Formula  Method  Remark  Number of electrons gained by the electrode per unit interface area from Bader analysis [per nm²]
stack of monoclinic HfO2(010) between Pt(111) electrodes  HSE06  one small model of the interface; run without spin  0.69